formula; symmetry; case; method; remark; total effective activation energy (vacancy formation plus migration) for diffusion perpendicular to the c axis by Os vacancies at 300 °C [eV]; effective Ea of diffusion by the divacancy mechanism at 300 °C, basal plane, sum of formation and migration energies [eV]; effective activation energy of diffusion perpendicular to the c axis at 300 °C, Os interstitial mechanism, formation and migration included [eV]
Os2Al3; I4/mmm; 0.2 at.% excess Os; r2SCAN + dilute-defect thermodynamics; "this method missed its lab check on diffusion in compounds; a lower path may exist; uses lower magnetic states in which it wasn't relaxed"; 5.19; 5.39; 6.57